Simulation summary

Compound, Symmetry, Theory, Result
La2RhSn4, "Amm2, no. 38", DFT-r2SCAN, colour CIELAB (L*) 74; colour CIELAB (a*) 3; colour CIELAB (b*) 2; colour CIELAB (C*) 3
C10H14MgN4O8, "P-1, no. 2", r2SCAN+rVV10, energy above hull 213 meV/atom; cohesive energy 4.77 eV/atom; density 1.71 g/cm³
TlSmMo2O8, "P4/nnc, no. 126", DFT-r2SCAN, mean Bader basin volume (Tl) 29.1 Å³; mean Bader basin volume (Sm) 14.9 Å³; mean Bader basin volume (Mo) 10.6 Å³; mean Bader basin volume (O) 15.1 Å³
VCr4Mn5, "P4/mmm, no. 123", DFT-r2SCAN, mean interband ε2 from 800 to 2500 nm 11
Ni3Zn2Sn2, "R3m, no. 160", DFT-r2SCAN, plasma frequency 5.90 eV; rms Fermi velocity 6.48 ×10⁵ m/s; resistivity times mean free path 9.79 ×10⁻¹⁶ Ω m²; lowest plasma frequency 5.22 eV; highest plasma frequency 6.21 eV; resistivity times mean free path along best axis 9.14 ×10⁻¹⁶ Ω m²
Sr2YAsO6, "R-3, no. 148", DFT-r2SCAN, field gradient Vzz (Sr) 2.10 ×10²¹ V/m²; field gradient's asymmetry (Sr) 0.00; quadrupole coupling size (Sr) 15.5 MHz; highest NQR line (Sr) 2.59 MHz; field gradient Vzz (Y) 1.41 ×10²¹ V/m²; field gradient's asymmetry (Y) 0.00
In2V2O7, "Cm, no. 8", r2SCAN+U, mean Bader charge (In) 2.01 e; mean Bader charge (V) 2.17 e; mean Bader charge (O) -1.19 e
LaNiRhGa2, "P4/nmm, no. 129", DFT-r2SCAN, plasma frequency 3.67 eV; rms Fermi velocity 4.38 ×10⁵ m/s; resistivity times mean free path 17.1 ×10⁻¹⁶ Ω m²; lowest plasma frequency 2.84 eV; highest plasma frequency 4.01 eV; resistivity times mean free path along best axis 14.3 ×10⁻¹⁶ Ω m²
MgMnRu4Ga2, "P4/mmm, no. 123", DFT-r2SCAN, volume 13.6 Å³ per atom
Ba3V2Se8, "R-3m, no. 166", DFT-HSE06, calculated least direct gap 1.75 eV; calculated band gap with spin-orbit coupling 1.50 eV
neodymium pentaphosphate (NdP5O14), "P2_1/c, no. 14", DFT-r2SCAN, bulk modulus 57 GPa
Hf2TiNi3PdAs4, "Pm, no. 6", DFT-r2SCAN, "electrons per atom (filled shells, Pd 4d) 9.2; band centre from the Fermi level (filled shells, Pd 4d) -3.94 eV; electrons per atom (filled shells, As 4s) 1.5; band centre from the Fermi level (filled shells, As 4s) -12.41 eV; electrons per atom (filled shells, As 4p) 3.8; band centre from the Fermi level (filled shells, As 4p) -4.54 eV"
C9H11FN2O5, P21, r2SCAN+rVV10, "electrons per atom (filled shells, N 2p) 3.3; band centre from the valence band top (filled shells, N 2p) -5.56 eV; electrons per atom (filled shells, F 2p) 5.3; band centre from the valence band top (filled shells, F 2p) -4.96 eV"
Sn5PTe4, Imm2, r2SCAN+rVV10, unscreened plasma energy of free electrons 3.46 eV; least unscreened plasma energy over polarisations 3.22 eV; lowest plasmon 15.08 eV; plasmonic quality −ε1/ε2 at 633 nm 0.25; sunlight absorbed by an opaque piece 38 %; daylight through a 10 nm film 12 %
LaSe2F, "Pm, no. 6", r2SCAN+rVV10, nearest neighbours (Se–Se) 2.38 Å; nearest neighbours (La–F) 2.41 Å
Hf6CoGa2, "P-62m, no. 189", DFT-r2SCAN, plasma frequency 3.71 eV; rms Fermi velocity 3.00 ×10⁵ m/s; resistivity times mean free path 12.4 ×10⁻¹⁶ Ω m²; lowest plasma frequency 2.18 eV; highest plasma frequency 5.64 eV; resistivity times mean free path along best axis 6.21 ×10⁻¹⁶ Ω m²